When LuSc3O6 (space group R-3) is calculated with DFT (r2SCAN), the E$_{form}$ is -3.8 eV atom⁻¹.
When vacancy-ordered double perovskite cesium tin(IV) bromide is calculated with DFT (r2SCAN) (remark: without LO-TO splitting), the highest optical phonon frequency at Γ is 207 cm^-1. In the lab, it shows a highest zone-centre phonon of 222 cm⁻¹ (298 K, nu3 (t1u) mode).
When ZrNb$_3$C$_4$ (space group Pm$\bar{3}$m) is calculated with WC, the mean atomic volume is 11 A^3/atom.
We ran DFT (PBEsol) on CdAlAsSe (space group R3m) (-3% biaxial strain in the (0001) plane, other dimensions held) and found that its strain energy per atom is 21.32 meV atom⁻¹ and its avg. in-plane stress (+ = tension) is -4.780 GPa.
We ran DFT (LDA) on Mo$_4$GaGe (space group P4/mmm) (remark: doubtful: it includes the strain energy of another functional's geometry) and found that its E$_{form}$ is -0.1 eV atom⁻¹.
We ran DFT (r2SCAN) on CaHgCl2 (space group R-3m) and found that its E$_{form}$ is -2.0 eV atom⁻¹.
We ran DFT (PBEsol) on Nb$_2$RhNiCu$_2$Al$_2$ (space group P$\bar{4}$m2) and found that its mean atomic volume is 14 A^3/atom.
We ran PET-OMAD-S (machine-learned potential) on lead diselenide (PbSe$_2$) (space group I4/mcm) (uniaxially strained by +0.75% along [100]) (remark: without LO-TO splitting) and found that its highest optical phonon frequency at Γ is 251 cm^-1.
We ran RPA@r²SCAN on CaAl2SiGeO8 (space group P3) and found that its mixing energy relative to CaAl$_2$Si$_2$O$_8$ and CaAl$_2$Ge$_2$O$_8$ in the P$\bar{3}$ structure is 5.664 meV atom⁻¹.
When InGaV$_2$As$_4$ (space group Amm2) is calculated with DFT (r2SCAN), the mean atomic volume is 25 A^3/atom.
We ran DFT (PBEsol) on AgGa2Ge (space group P4/mmm) and found that its volumetric mass density is 7.537 g/cc, its mean NN distance is 2.878 angstrom, its lattice constant a is 4.280 angstrom, its lattice parameter c is 3.848 angstrom and its avg. NN distance at the Ag site (12 neighbors) is 2.927 angstrom.
When AlV$_3$O$_6$ (space group R3) is calculated with PBEsol+SOC (remark: not the ground state), the magnetic moment is 0.6 μB/atom.